HSE06 at r2SCAN's lattice predicts that As on Si's site next to interstitial F in diamond cubic Si in Fd-3m (charge 0, C3v symmetry, atom: the defect's F, with 1 Si as neighbours) has a single-atom (Einstein) wavenumber (stiffest axis, with all other atoms held, 64-site cell) of 416 cm-1.

HSE06-D3(BJ)//r2SCAN+rVV10 predicts that PCl3 adsorbed on methylated a-SiO2 (SiOCH model) with 2.8 Si-CH3 and 1.4 OH per nm² (1.45 nm² periodic slab model) (remark: not checked against measurements; one patch of a glass that a learned potential made; the slab may have a lower form) has a molecular adsorption energy (negative if bound) of -0.65 eV.

harmonic transition-state theory on rev-vdW-DF2 predicts that HF* → F* + H* on Si-terminated NbSi2(10-12) (remark: this method missed its lab check on barriers) has a log10 of the forward rate constant in s⁻¹ (200 °C) of 11.2, a log10 of the forward rate constant in s⁻¹ (300 °C) of 11.2, a log10 of the forward rate constant in s⁻¹ (400 °C) of 11.2, a log10 of the backward rate constant in s⁻¹ (300 °C, per site at unit coverages) of -0.6 and a log10 of the reaction probability per collision from the gas (300 °C) of -1.0.

LAK on r2SCAN geometries gives an O atom (neighbours Ga at 1.84 Å (which has 4 O), In at 2.10 Å (4 O), In at 2.15 Å (6 O); 2.65 Å from the defect) at an O vacancy (charge 0; the missing O was bonded to 1 In, 1 Ga and 2 Zn; nearest metals Zn at 2.1 Å, Ga at 2.2 Å, In at 2.3 Å, Zn at 2.4 Å and Zn at 3.0 Å) in low-density non-crystalline InGaZnO4 (mass density 4.75 g/cm³) (remark: such values missed their lab check; a learned potential made the glass) a quadrupole coupling C_Q of ¹⁷O of 4.62 MHz and a field-gradient asymmetry η of 0.34.

r2SCAN ΔSCF on r2SCAN+rVV10 geometries gives an N atom (bonded to 2 C and Si, and to Si of the surface; one of 2 alike) of intact adsorbed SiH2(NEt2)2 on clean Si-Co-Si trilayer-terminated CoSi2(111) (surface coverage 0.91 nm⁻²) (remark: its lab check passed, but had no case like this; partly dissociated, with a bond stretched by over 18%; at best metastable, as a reacted form is lower) a core-level N 1s binding energy (from the Fermi level, calibrated to one measured line) of 398.43 eV.

B2GP-PLYP-D3(BJ)//ωB97X-D3(BJ) gives the C2F3⁻ + CF2⁺ ion-pair channel of gas-phase CF2CFCF2 under electron impact (parent molecule: pentafluoroallyl radical) (remark: not checked against measurements) a thermochemical threshold energy at 0 K of 12.22 eV.

optB88-vdW//rev-vdW-DF2 gives the reaction RuOF4(g) + 2 NH3(g) → Ru(s) + N2(g) + H2O(g) + 4 HF(g) (remark: this method missed its lab check, putting depositions too far uphill) an electronic reaction energy of -2.82 eV, a reaction free energy with each gas at 1 bar (200 °C) of -4.94 eV, a reaction free energy with each gas at 1 bar (300 °C) of -5.34 eV and a reaction free energy with each gas at 1 bar (400 °C) of -5.75 eV.

transition-state theory on CCSD(T)//PBE0-D3(BJ) gives the gas-phase reaction Ir(iPr-amd)(C2H4)2 + NH3 → Ir(NH2)(C2H4)2 + HiPr-amd (iPr-amd: N,N'-diisopropylacetamidinato) (remark: not checked against measurements; the saddle lies below the separated products; the barrier from the reactants' complex may be much higher) a log10 of the rate per molecule in s⁻¹ under 100 Pa of the co-reactant (200 °C) of -6.4, a log10 of the rate per molecule in s⁻¹ under 100 Pa of the co-reactant (300 °C) of -3.6 and a log10 of the rate per molecule in s⁻¹ under 100 Pa of the co-reactant (400 °C) of -1.6.

r2SCAN predicts that an O atom (bonded to 3 In and 1 Ga at 1.86 to 2.32 Å) in amorphous oxide with a metal composition of In:Ga:Zn = 10:1:1 (quenched structure 1, no defects) (remark: such values missed their lab check; a learned potential made the glass) has a quadrupole coupling C_Q of ¹⁷O of -2.57 MHz and a field-gradient asymmetry η of 0.60.

DD-r2SCAN predicts that the complex formed by silicon at a substitutional site and boron at a substitutional site in diamond (C) (most favourable atomic arrangement for each defect charge) has a transition level above valence band (+1/0) of 0.36 eV, a pressure coefficient of the transition level's height above the valence band (+1/0) of 2 meV/GPa and a pressure coefficient of the transition level's depth below the conduction band (+1/0) of 4 meV/GPa.

r2SCAN ΔSCF on r2SCAN+rVV10 geometries gives a Cl atom (bonded to Nb) of intact adsorbed NbCl5 on bare (111)-oriented rhodium surface (surface coverage 1.01 nm⁻²) (remark: not checked against measurements; at best metastable, as a reacted form is lower; a charge-transfer final state, so the main line may lie higher) a core-level Cl 2p3/2 binding-energy shift (relative to Cl bonded to Nb in gaseous NbCl5, 2.27 Å from its heavy neighbour, after adding the adsorbate-free surface's work function) of -3.49 eV and a final-state (screening) part of the Cl 2p3/2 shift (relative to Cl bonded to Nb in gaseous NbCl5, 2.27 Å from its heavy neighbour, after adding the adsorbate-free surface's work function) of -1.96 eV.

r2SCAN+rVV10//PBE0-D3(BJ) gives the gas-phase reaction Ni(iPr-dad)2 → Ni(iPr-dad) + iPr-dad (iPr-dad: 1,4-diisopropyl-1,4-diazabutadiene) (remark: not checked against measurements; a ground state's spin is unsure) a reaction enthalpy at 298 K of 289.7 kJ/mol.

r2SCAN-D4/SMD//B3LYP-D4 with no outer waters gives [Cr(H2O)6]³⁺ + C3H3N2⁻ ⇌ [Cr(C3H4N2)(OH)(H2O)4]²⁺ + H2O in water (ligand, in any protonation state: imidazole) (remark: the same calculation in ωB97M-V/SMD missed its lab check; the method's mean absolute error on like measurements is 8.8 log units) a log10 of the binding constant at 25 °C of 29.1.

PBEsol gives Be-doped rock-salt MgO (5 Be replacing Mg in 16 formula units) (SG P1, 1 SQS cell, unstressed, pc axes a ≤ b ≤ c) (remark: not checked against measurements) a lattice constant a of 4.019 Å, a lattice constant b of 4.200 Å, a lattice constant c of 4.311 Å, a volume per formula unit of 18.18 Å³ and a largest deviation of a cell angle from 90° of 1.8 degrees.

r2SCAN+rVV10 predicts that initially bare m-HfO2(-111) after adsorption of 10.7 HF/nm² (in-plane supercell area: 1.31 nm2) (remark: a rebuilt layer, which a real surface needn't reach; from a provisional projection) has a mean F-Hf ICOHP (added F bonded to 1 Hf) of -5.73 eV and a mean F-Hf bond order ICOBI (added F bonded to 1 Hf) of 0.63.

PBE0-D3(BJ)/SMD//B3LYP-D4 gives the aqueous cleavage of the Si-N bond of Si(NH2)3-NH2 (a cluster model of silicon nitride) by water (helped by acetic acid) (3 extra explicit H2O, [etchant] = 1 M, associative pathway) (remark: this method missed its lab check; ωB97M-V's Si-N barriers are far below those from measured etch rates) a Gibbs energy barrier at 25 °C (largest rise from the reactants or any minimum reached first) of 38.6 kJ/mol and a log10 of the Eyring rate per bond in s⁻¹ (25 °C, 1 mol/L of etchant) of 6.0.

ωB97X-D3(BJ) gives gaseous BiCl2⁻ (triplet, anion of: bismuth dichloride) a harmonic wavenumber (mode 1 of 4 in ascending order) of 43 cm-1, a harmonic wavenumber (mode 2 of 4 in ascending order) of 45 cm-1, a harmonic wavenumber (mode 3 of 4 in ascending order) of 194 cm-1 and a harmonic wavenumber (mode 4 of 4 in ascending order) of 238 cm-1.

r2SCAN predicts that B-doped polar orthorhombic HfO2 (Pca2₁) with B on 6.25% of cation sites and charge-compensating vacancies on 1.56% of O sites (cell relaxed to zero stress, single Hf30B2O63 SQS, all units switched together through Pbcm, oxygen penetrating the cation planes) (remark: the same calculation in r2SCAN+rVV10 missed its lab check; real films switch at far lower fields) has an intrinsic coercive field from the path's steepest slope (forward) of 37.8 MV/cm and an intrinsic coercive field from the path's steepest slope (backward) of 25.1 MV/cm.

r2SCAN+rVV10//rev-vdW-DF2 predicts that the reaction CH3OH* → CH2OH* + H* on Mo(110) precovered with 7.1 F per nm² (1.12 nm² cell) (remark: not checked against measurements; the layer rearranges into a higher form than its reference, and a lower one may exist) has a reaction energy (each species adsorbed separately) of -0.02 eV.

transition-state theory on r2SCAN+rVV10 gives the reaction [C2H5S]* + Ru(EtCp)2 → EtCp* + [C2H5S]Ru(EtCp) (Ru(EtCp)2 = bis(ethylcyclopentadienyl)ruthenium) at a full inhibitor layer of ethanethiol (bound by EtSH → C2H5S* + ½ H2; 6.1 per nm²), less one molecule per cell, on Cu (111), bare (cell footprint 1.48 nm², gas pressure set to 10 Pa) (remark: not checked against measurements; a lower path may exist; from a constrained structure, not a true saddle; with estimated vibrations) a log10 of the prefactor of the reaction from the adsorbed state in s⁻¹ (250 °C) of 13.9 and a log10 of the rate constant of the reaction from the adsorbed state in s⁻¹ (250 °C) of -23.2.

r2SCAN on HSE06 geometries gives the complex formed by carbon incorporated on the nitrogen sublattice and aluminum incorporated on the silicon sublattice in β-Si3N4 (charge +1, spin 1/2, on the N site with 3 Si at a mean 1.73 Å, about C1 symmetry, nucleus: N with 3 Si at 1.73 to 1.74 Å, 2.79 Å from the atom with the most spin) (remark: in a test radical the isotropic part was over 25% off the all-electron value) an isotropic ¹⁴N hyperfine coupling a of 10.6 MHz and an axial ¹⁴N hyperfine coupling b (A∥ = a + 2b) of 3.81 MHz.

RPBE//rev-vdW-DF2 gives AlHF adsorbed on Ir(111) (remark: the same calculation in rev-vdW-DF2 missed its lab check; a bond is so stretched that an adsorbate may be little more than its pieces) a formation energy (against Al(s) and HF(g)) of -3.42 eV.

HSE06 predicts that monoclinic (P21/c) ZrO2 with Y on 12.5% of the cation sites and Nb on 12.5% of the cation sites (stress-free, one quasi-random Zr24Y4Nb4O64 cell) (remark: not checked against measurements) has a mean optical permittivity of 4.56.

binary-encounter-Bethe (BEB) theory on Hartree-Fock orbitals with an ωB97M-V threshold gives gaseous Bi(NMe2)3 (name: tris(dimethylamido)bismuth) (remark: not checked against measurements) an electron-impact ionization rate coefficient (Maxwellian electrons, kT = 2 eV) of 1.5e-15 m³/s, an electron-impact ionization rate coefficient (Maxwellian electrons, kT = 3 eV) of 8.6e-15 m³/s, an electron-impact ionization rate coefficient (Maxwellian electrons, kT = 5 eV) of 4.5e-14 m³/s and an electron-impact ionization rate coefficient (Maxwellian electrons, kT = 10 eV) of 2.1e-13 m³/s.